LAK ΔSCF on r2SCAN geometries gives a Ga atom (with a share of the trapped electrons; neighbours O at 1.85, 1.92 and 1.94 Å; nearest metal Zn at 2.43 Å; 1.47 Å from the defect) at an O vacancy with one H 2.8 Å away (charge -1; as H on metal; the missing O was bonded to 2 Ga and 1 Zn; the metals nearest to the vacant site are Ga at 1.5 Å, Zn at 1.9 Å, Ga at 2.1 Å, Zn at 3.3 Å and Ga at 3.4 Å) in Ga-Zn-O in the amorphous phase (Ga:Zn at. ratio 1:1) (remark: not checked against measurements; a learned potential made the glass; metals trap two of the electrons; without the cell's charged background, about 0.2 eV higher per unit of positive charge) a ΔBE(Ga 2p) relative to the Ga mean in the defect-free film of -0.66 eV.